Calculations on an In atom (bonded to 5 O; 3.56 Å from the defect) at interstitial H (charge -1; as H on metal; nearest metals Zn at 1.7 Å, In at 1.9 Å, Zn at 2.9 Å, Zn at 3.3 Å and Zn at 3.4 Å) in amorphous InZnO_x (In/Zn = 1/1) with r²SCAN (remark: such values missed their lab check, which had only other elements; a learned potential made the glass; usually not the lowest form at this charge; includes a lasting rearrangement of the glass) yield a ¹¹⁵In quadrupolar coupling constant C_Q of -169 MHz and an asymmetry parameter of the nuclear quadrupole interaction of 0.58. Calculations on *Ta(CH₃)₃Cl₂ decomposition to *Ta(CH₃)₂Cl₂ + *CH₃ over the Al-terminated (110) facet of Al₃Ta already covered by 17.9 Ta adatoms per nm² (lateral cell area: 1.4 nm²) with harmonic transition-state theory on RPBE//rev-vdW-DF2 (remark: it may split as it lands; may be too fast, as any rise to the separated fragments isn't counted; DFT didn't follow the whole path; further bonds break past the saddle) yield a log10 of the forward rate coefficient in s⁻¹ at 200 °C of 9.2, a log10 of the forward rate coefficient in s⁻¹ at 300 °C of 9.8 and a log10 of the forward rate coefficient in s⁻¹ at 400 °C of 10.2. With rev-vdW-DF2, we obtain for the band of the rock of CH3 bonded to Si (mixed with the rock of CH3 bonded to Ru and Si; one mode per cell) at the reacting site after the step SiHMe3 → SiMe3* + H* on clean Ru(0001) surface (A_cell = 1.0 nm²) (remark: not checked against measurements; the product may have lower forms) an absolute IR intensity A per cell (E-field perpendicular to the surface) of 3.0 km/mol. With r2SCAN ΔSCF on r2SCAN+rVV10 geometries, we obtain for a Ru atom (in O4Ru; bonded to 4 O) of reacted RuO4 (inserted into a surface bond) on Cl–Ge(100)(2×1) with one Ge–Cl bond per dimer atom (adsorbed at an areal density of 0.78/nm²) (remark: its lab check passed, but had no case like this; its calibration, in a metal, may not carry over; other products may be lower; less sure, as electrons probably drifted into a level that the hole pulls down; less sure for a transition metal in a compound) a Ru 3d5/2 BE (vs. E_vac of the adsorbate-free surface, one-point calibration to experiment) of 288.34 eV. With ωB97M-V//r2SCAN+rVV10, we obtain for CoCp(CO)2 adsorbed on chlorinated rutile TiO2(110), with 2.6 terminal Cl and 2.6 bridging Cl per nm² (molecularly adsorbed at 0.87 per nm²) (remark: not checked against measurements; depends on the slab's thickness) an adsorption energy (negative if bound) of -1.09 eV. Calculations on diffusion of the pair of substitutional Al and a vacancy on Ta sites along the (0001) twin boundary in WC-type TaN with GGA-PBEsol (remark: not checked against measurements) yield a migration energy barrier in the [112̄0] direction of 3.52 eV and a migration energy barrier in the [1̄100] direction of 3.52 eV. Calculations on wurtzite BeO with Zn on 33.3% of the cation sites (stress-free, one quasi-random Be32Zn16O48 cell, uniform polarization reversal through the layered hexagonal structure) with r2SCAN+rVV10 (remark: not checked against measurements) yield an activation barrier for ferroelectric switching of 259.9 meV per formula unit and an energy of the switched state relative to the initial state, with the dopant sites unchanged of 1.2 meV per formula unit. Calculations on the reaction AlI3* → AlI2* + I* on Al/Cu-terminated θ-CuAl2(101) with r2SCAN+rVV10//rev-vdW-DF2 (remark: the same calculation in rev-vdW-DF2 missed its lab check; the top lies below the separated reactants or products) yield a forward activation barrier from the adsorbed reactant of -0.01 eV and a transition-state energy relative to the gas-phase reactant of -2.16 eV.